Compound & Space group & Theory & Optical dielectric constant (real part, 633 nm) & Imaginary permittivity ε″ at 633 nm \\
\hline
HfNiGe$_{2}$ & P4/nmm & r2SCAN meta-GGA & -5.0 & 19 \\
CuTa$_{2}$Te$_{4}$ & Pm & r2SCAN meta-GGA & 9.3 & 6.4 \\
CoB (cobalt monoboride) & I4$_{1}$/amd & r2SCAN meta-GGA & 1.5 & 33 \\
Y$_{2}$NiRh & P2$_{1}$/m & r2SCAN meta-GGA & -3.6 & 26 \\
HoTl & Pm$\bar{3}$m & r2SCAN meta-GGA & -5.4 & 26 \\
PrRuSn & Pnma & r2SCAN meta-GGA & 5.6 & 16 \\
Sr$_{4}$Au$_{9}$Al$_{13}$ & P$\bar{6}$m2 & r2SCAN meta-GGA & -9.7 & 13 \\
ZrMo3B2C2 & Amm2 & r2SCAN meta-GGA & 3.1 & 21 \\